With r²SCAN, we obtain for green phase BaDy2CuO5 an energy of formation of -3.0 eV/atom.
With r2SCAN+rVV10, we obtain for N2O4 in P21/c a calculated least direct gap of 3.01 eV.
Calculations on Sc2PtAuGa4 in Amm2 with r²SCAN yield a unscreened plasma energy of free electrons of 3.59 eV, a least unscreened plasma energy over polarisations of 2.56 eV, a lowest plasmon of 14.48 eV, a sunlight absorbed by an opaque piece of 44 %, a daylight through a 10 nm film of 20 % and a width of hyperbolic range of 0.00 eV.
Calculations on PdGeTe in Pca21 with r²SCAN yield a field gradient Vzz (Pd) of 2.05 ×10²¹ V/m², a field gradient's asymmetry (Pd) of 0.43, a quadrupole coupling size (Pd) of 32.7 MHz, a highest NQR line (Pd) of 9.49 MHz, a field gradient Vzz (Ge) of 8.80 ×10²¹ V/m² and a field gradient's asymmetry (Ge) of 0.40.
With r²SCAN, we obtain for NiB in P212121 a permittivity at 633 nm (ε1) of -0.04 and a permittivity at 633 nm (ε2) of 18.
With r²SCAN, we obtain for Y2Ga3Ge2 in C2/m a plasma frequency of 4.49 eV, a rms Fermi velocity of 7.56 ×10⁵ m/s, a resistivity times mean free path of 19.5 ×10⁻¹⁶ Ω m², a lowest plasma frequency of 4.13 eV, a highest plasma frequency of 4.90 eV and a resistivity times mean free path along best axis of 17.3 ×10⁻¹⁶ Ω m².
With r²SCAN, we obtain for HfZrCuZn in P4mm a states at Fermi level with spin-orbit coupling of 0.72 per eV per atom and a cohesive energy with spin-orbit coupling of 4.43 eV/atom.
Calculations on SrNi4Zn8 in I4/mmm with r²SCAN yield a colour CIELAB (L*) of 80, a colour CIELAB (a*) of 0.00, a colour CIELAB (b*) of 0.00 and a colour CIELAB (C*) of 1.
Calculations on K2Er2NpSe6 in C2/m with r2SCAN+rVV10 yield a volume of 31 Å³/atom.
With r²SCAN, we obtain for ScNi6Ge4 in P-6m2 a states at the Fermi level per eV per atom of its element (Sc 3d) of 0.98, a states at the Fermi level per eV per atom of its element (Ni 3d) of 0.54, a states at the Fermi level per eV per atom of its element (Ge 4s) of 0.030 and a states at the Fermi level per eV per atom of its element (Ge 4p) of 0.31.
Calculations on La4B4Br5 in C2/m with r2SCAN+rVV10 yield a wavelength (dip in reflectance) of 430 nm and a reflectance (dip in reflectance) of 16 %.
Calculations on TaMnSi2 in Immm with r²SCAN yield a mean Bader charge (Ta) of 1.13 e, a mean Bader charge (Mn) of -0.07 e and a mean Bader charge (Si) of -0.53 e.
Calculations on CuInF6 in C2/m with r2SCAN+rVV10 yield a shear modulus of 29.4 GPa, a Young's modulus of 75.1 GPa, a Poisson ratio of 0.28, a density of 4.96 g/cm³, a hydrostatic bulk modulus of 39.7 GPa and a universal anisotropy index of 9.5.
With r2SCAN shifted to the HSE06 gap, we obtain for Ca3La2N4 in C2/m a calculated onset above band gap of 0.15 eV, an onset of direct absorption at 10 per μm of 2.04 eV, a direct absorption at 589 nm of 13 per μm and an efficiency of an ideal solar cell 0.5 μm thick by direct absorption of 7.9 %.
Calculations on Cu2ZnSiTe2Se2 in Fmm2 with r²SCAN yield a bulk modulus of 62 GPa.
With r2SCAN+rVV10, we obtain for Rb2GeTeS2 in C2/m a nearest neighbours (Ge–S) of 2.16 Å, a nearest neighbours (Ge–Te) of 2.52 Å and a nearest neighbours (Rb–S) of 3.25 Å.
With r²SCAN, we obtain for MgCd2F6 in P42/mnm a nearest neighbours (Mg–F) of 2.00 Å and a nearest neighbours (Cd–F) of 2.20 Å.
With r²SCAN, we obtain for YRhAl4 in Cmcm a mean Bader charge (Y) of 1.55 e, a mean Bader charge (Rh) of -4.13 e and a mean Bader charge (Al) of 0.64 e.
With r²SCAN, we obtain for MgTa3Ru4 in I4/mmm a quadrupole coupling size (Ru) of 2.35 MHz and a highest NQR line (Ru) of 0.629 MHz.
Calculations on CaLaPt4In2 in P-6m2 with r²SCAN (remark: metallic, and in good metals electrons carry most of the heat) yield a bulk over shear modulus of 2.90, a longitudinal sound speed of 3.58 km/s, a transverse sound speed of 1.74 km/s, a mean sound speed of 1.96 km/s, a Debye temperature of 210 K and a minimum lattice thermal conductivity of 0.51 W/(m K).
Calculations on La3Ga2Si2 in C2/m with r²SCAN yield an interband ε2 (3 eV) of 16 and an interband ε2 (5 eV) of 9.4.
Calculations on Mg8CoGa2 in C2/m with r²SCAN yield a plasma frequency of 3.79 eV, a rms Fermi velocity of 5.51 ×10⁵ m/s, a resistivity times mean free path of 20.7 ×10⁻¹⁶ Ω m², a lowest plasma frequency of 3.42 eV, a highest plasma frequency of 4.12 eV and a resistivity times mean free path along best axis of 18.3 ×10⁻¹⁶ Ω m².
Calculations on ZrPd2Ag in Pmmn with r²SCAN yield a mean Bader charge (Zr) of 1.76 e, a mean Bader charge (Pd) of -0.72 e and a mean Bader charge (Ag) of -0.32 e.
With r2SCAN + SOC, we obtain for LiLa3B2O8 in P-3m1 a valence spin splitting of 0.00 meV, a valence spin splitting coefficient α of 0.00 eV Å, a conduction spin splitting of 0.00 meV and a conduction spin splitting coefficient α of 0.00 eV Å.
With r2SCAN+rVV10, we obtain for La6ZnN2 in I4/mmm an interband ε2 (0.5 eV) of 88, an interband ε2 (0.75 eV) of 48, an interband ε2 (1 eV) of 30, an interband ε2 (1.25 eV) of 26, an interband ε2 (1.5 eV) of 24 and an interband ε2 (2 eV) of 11.
Calculations on AuSbF6 in Fm-3m with r2SCAN shifted to the HSE06 gap yield a direct absorption at 589 nm of 0.12 per μm and an efficiency of an ideal solar cell 0.5 μm thick by direct absorption of 15.3 %.
Calculations on Sc2TiIn3 in Cmmm with r²SCAN yield a states at the Fermi level per eV per atom of its element (Sc 3d) of 0.62, a states at the Fermi level per eV per atom of its element (Ti 3d) of 0.72, a states at the Fermi level per eV per atom of its element (In 5s) of 0.020 and a states at the Fermi level per eV per atom of its element (In 5p) of 0.14.
Calculations on Fe2IrPt9 in P4/mmm with r²SCAN yield a net moment of 0.0 μB/atom.
Calculations on LiZn2ReN4 in Pmn21 with r²SCAN yield an electron mass (along a) of 1.0 m_e, an electron mass (along c) of 1.0 m_e and an electron mass (along b) of 4.2 m_e.
With r²SCAN, we obtain for MgRuP in Pnma a states at the Fermi level of 0.40 per eV per atom.
With r²SCAN, we obtain for La2Ir2In in P4/mbm a resistivity times mean free path along worst axis of 31.6 ×10⁻¹⁶ Ω m².
Calculations on C10H11NO3S in P-1 with r2SCAN+rVV10 yield a distance to the next valence band of 0.01 eV.